Simulation summary

Dimethylbis(methylcyclopentadienyl)hafnium adsorbed on pristine Mo(110) (1.12 nm² supercell) was studied in r2SCAN+rVV10 (remark: the adsorbed molecule has a nearly broken bond), where its shortest Hf–Mo distance between the molecule and the surface (Hf in the molecule, Mo in the surface) equals 2.79 Å, its shortest C–Mo distance between the molecule and the surface (C in the molecule, Mo in the surface) equals 2.33 Å, its shortest H–Mo distance between the molecule and the surface (H in the molecule, Mo in the surface) equals 1.95 Å, its largest relative Hf–C bond length change (elongation) in the adsorbed molecule equals 57 % and its net Bader charge on the adsorbed molecule equals -1.23 e.